DFT results

Pd3O4 [Cmmm] by optB86b-vdW+U → density of states within about 0.4 eV of the Fermi energy 0.475 states/eV per atom
GaInP<sub>2</sub> [Pmc2<sub>1</sub>] by HSE06 → theoretical direct gap E<sub>g</sub>,dir 1.835 eV [experiment: Ga0.5In0.5P (alloy, F-43m): band gap = 1.9 eV (298 K, direct, random alloy (disordered Ga/In))]
titanium orthosilicate (TiSiO<sub>4</sub>) [I-4], +1.5% biaxial strain in the (001) plane by PBEsol → mean atomic volume 20.6 Å³ per atom
YZn<sub>2</sub> [Fd-3m] by r2SCAN → mean atomic volume 18.8 Å³ per atom
SnSi5 [I-4m2] by evGW@r²SCAN → theoretical bandgap 0.92 eV
Ga4SnSb2Te [I-42m] by PET-OMat-S (machine-learned potential) → mean atomic volume 30.7 Å³ per atom
RuScNaH<sub>6</sub> [F-43m] by TM → mean atomic volume 8.3 Å³ per atom
AlZnBO<sub>4</sub> [I-4], +0.8% biaxial strain in the (001) plane by r²SCAN+D4 → mean atomic volume 10.1 Å³ per atom
AuAg<sub>3</sub>Sr<sub>4</sub>P<sub>2</sub>Sb<sub>2</sub> [Imm2] by r2SCAN → theoretical bandgap 0.00 eV
La<sub>3</sub>CAs [Pm-3m], on the lattice of La3CSb by r²SCAN+D3(BJ) → density of states within about 0.2 eV of the Fermi energy 0.725 states/eV per atom
Ta<sub>3</sub>Te [Pm-3n] by PBEsol → mean atomic volume 18.0 Å³ per atom
Ni3Se5O [R3] by rVV10 (remark: doubtful: the cell and its end members may not have kept one structure) → ΔH<sub>mix</sub> relative to NiO<sub>2</sub> (P-3m1) and NiSe<sub>2</sub> (P-3m1) 69.11 meV atom⁻¹
tantalum diselenide (TaSe<sub>2</sub>) [R-3m] by LDA+SOC → density of states within about 0.2 eV of the Fermi energy 0.584 states/eV per atom, mean magnitude of the group velocity on the Fermi surface 4.628 10⁵ m/s
RuLi<sub>2</sub>Br<sub>6</sub> [R-3] by r²SCAN+rVV10 (remark: doubtful: the run may have ended in a false, metastable or unconverged electronic or spin state) → minimum optical phonon frequency ω<sub>min</sub> at the Γ point (imaginary modes negative) -370.1 1/cm
SnCuBa [P-6m2] by PBEsol → mean atomic volume 28.9 Å³ per atom
NiTaP [P-6m2], on the lattice of HfNiP by LDA → density of states within about 0.2 eV of the Fermi energy 0.175 states/eV per atom, mean magnitude of the group velocity on the Fermi surface 3.460 10⁵ m/s, max. atomic spin moment m<sub>s</sub> 0.000 μB
NiPdP [P-62m], on the lattice of FeNiP by PBEsol → minimum optical phonon frequency ω<sub>min</sub> at the Γ point (imaginary modes negative) 148.2 1/cm
WTaCN [Pmm2] by r²SCAN-L → mean atomic volume 10.7 Å³ per atom
V<sub>4</sub>C<sub>2</sub>AsSe [P-6m2] by PET-MAD-S 1.6 (machine-learned potential) → ΔE<sub>f</sub> -0.65 eV/atom
BiSrCaAsO<sub>6</sub> [R3] by PBEsol → Debye temperature from elastic wave velocities 410.6 K
In4GeO8 [C2/m] by MACE-MPA-0 (machine-learned potential) → minimum optical phonon frequency ω<sub>min</sub> at the Γ point (imaginary modes negative) -49.70 1/cm
ScRbF<sub>2</sub>BrCl [I4/mmm] by r2SCAN → average high-frequency dielectric constant 2.680, n<sub>∞</sub> (orientational average) 1.637, Δn (n<sub>e</sub> − n<sub>o</sub>) 0.154
Sc<sub>2</sub>SiGeTe<sub>6</sub> [R3] by LDA → mean atomic volume 29.0 Å³ per atom
NbTaZr<sub>2</sub>Ge<sub>2</sub> [Immm] by r2SCAN → longest Nb bond length in the first coordination shell 2.797 Å